First-principles data

Task: estimate the DFT (PBEsol) result for Al₂BaO₆Sn (space group R32) (under an applied pressure of 3 GPa).
Answer: computed band gap 0.28 eV

Task: estimate the HSE06@PBE result for GaInSe₂ (space group P6̄m2) (in the InGaS₂ lattice).
Answer: computed band gap 1.30 eV

Task: estimate the LAK result for TlGaBi2 (space group P4/mmm) (-0.8% uniaxial strain along [100]).
Answer: computed band gap 0.00 eV

Q: What does DFT (PBE) give for YSc2InN4 (space group R3m)?
A: The computed band gap is 0.78 eV.

In the lab, unstrained CuSbSe2 (Pnma) shows a band gap of 1.09 eV (approximate value).
Task: estimate the HSE06+D3(BJ) result for příbramite (CuSbSe₂) ((010) plane strained biaxially by -1%).
Answer: computed band gap 1.26 eV

Q: What does PBE+D4 give for GaAlN2 (space group P3m1)?
A: The computed band gap is 2.35 eV.

Task: estimate the r2SCAN meta-GGA result for O₈SiSn₃ (space group C2/m).
Answer: computed band gap 2.08 eV

Task: estimate the r2SCAN+rVV10 result for Mo₃Se₂SnTe₆ (space group Imm2).
Answer: computed band gap 0.00 eV

Q: What does DFT (PBE) give for a freestanding sheet of MoS₂Se₂W?
A: The computed band gap is 1.49 eV.

Task: estimate the DFT (PBE) result for a freestanding sheet of GeS.
Answer: computed band gap 1.71 eV

Q: What does r2SCAN meta-GGA give for Be₁₂Pt (space group I4/mmm) (+2.25% strain along [001], no Poisson relaxation)?
A: The computed band gap is 0.00 eV.

Measurements on unstrained O2Ti (brookite, Pbca) find a band gap of 3.2 eV (approximate).
Q: What does HSEsol give for brookite O₂Ti (space group Pbca) ((001) plane strained biaxially by -4.5%)?
A: The computed band gap is 3.69 eV.

Q: What does HSE03 give for a freestanding sheet of HgPbSe₂?
A: The computed band gap is 0.90 eV.

Q: What does LAK give for Sr2RuSnO6 (space group P4/mbm)?
A: The computed band gap is 0.00 eV.

In the lab, CuLiS (phase not stated) shows an optical gap of 2.5 eV (assuming forbidden direct transition, sputtered film, optical transmission and reflection).
Task: estimate the HSE06 hybrid DFT result for CuLiS (space group F4̄3m).
Answer: computed band gap 2.40 eV

Measurements on unstrained BrLi (rock salt, Fm-3m) find a band gap of 7.6 eV (mostly low-temperature values).
Task: estimate the DFT (PBEsol) result for BrLi (space group Fm3̄m) (in the LiCl lattice).
Answer: computed band gap 5.54 eV

Task: estimate the PBE+D3(BJ) result for VMoSSeTe2 (space group P3m1).
Answer: computed band gap 0.00 eV

Q: What does HSE06@PBE give for O₂PbSn (space group P4mm) (+1.5% strain along [110], no Poisson relaxation)?
A: The computed band gap is 1.35 eV.

Task: estimate the DFT (PBE) result for NaInTe2 (space group I4/mcm).
Answer: computed band gap 0.63 eV

Measurements on unstrained Cu3SbS4 (famatinite, I-42m) find a band gap of 0.74 eV (298 K).
Task: estimate the r2SCAN meta-GGA result for famatinite Cu3SbS4 (space group I-42m) (+1.5% biaxial strain in the (001) plane).
Answer: computed band gap 0.00 eV

When BaS (Fm-3m) is measured, the band gap is 3.81 eV (NaCl structure, 2 K, indirect, X-Gamma).
Task: estimate the DFT (PBEsol) result for rock-salt BaS (space group Fm-3m).
Answer: computed band gap 2.03 eV

Q: What does DFT (PBE) give for RuNi3Ge4 (space group Pm) (+1.2% uniaxial strain along [001])?
A: The computed band gap is 0.00 eV.

Task: estimate the HSE06 hybrid DFT result for In₅N₆Sc (space group P31m).
Answer: computed band gap 1.62 eV

Q: What does r2SCAN meta-GGA give for CoNi₂RuSi₈ (space group P4mm) ((100) plane strained biaxially by -4.5%)?
A: The computed band gap is 0.00 eV.

Q: What does DFT (PBEsol) give for AgGaInPt (space group F4̄3m) (in the MgPtAgGa lattice)?
A: The computed band gap is 0.00 eV.

Task: estimate the HSEsol result for Al₅As₂P₃ (space group R3m).
Answer: computed band gap 1.89 eV

Task: estimate the HSE06+D3(BJ) result for zinc-blende SnC (space group F-43m).
Answer: computed band gap 1.41 eV

Q: What does HSE06 hybrid DFT give for AsGaInP (space group P3m1) ((0001) plane strained biaxially by -1.2%)?
A: The computed band gap is 0.72 eV.

Task: estimate the mBJ result for Na6AsPO8 (space group P23) (at 7.5 GPa).
Answer: computed band gap 7.47 eV

Q: What does DFT (PBE) give for Pb2RuNbO6 (space group P4/mmm) (+2% biaxial strain in the (001) plane, other dimensions held)?
A: The computed band gap is 0.00 eV.

Q: What does r2SCAN meta-GGA give for BN₂Sc (space group P3m1)?
A: The computed band gap is 2.65 eV.

Q: What does HSE06@PBE give for Mo₂SeTe₃ (space group P3m1) (-1% strain applied along the [0001] axis)?
A: The computed band gap is 0.96 eV.